Simulation summary

Compound & Symmetry & Case & Theory & Remark & Result \\
\hline
GaAs & F-43m & As vacancy at the perfect screw dislocation, Burgers vector 1/2⟨110⟩, line along ⟨110⟩, core structure: glide set, reconstructed with a double period, one defect per 16.0 Å of line & HSE06 on r2SCAN geometries & not checked against measurements & transition level above the bulk valence band (-1/-3, in the bulk) 1.13 eV \\
silicon & Fd$\bar{3}$m & La_i at the 90° Shockley partial, Burgers vector 1/6⟨112⟩, line along ⟨110⟩, glide plane (111), core structure: glide set, with the single-period reconstruction, one defect per 15.4 Å of line & r2SCAN & not checked against measurements & transition level above the bulk valence band (+2/+1, at the core) 0.24 eV; transition level above the bulk valence band (+1/0, in the bulk) 0.43 eV; transition level above the bulk valence band (0/-1, in the bulk) 0.70 eV \\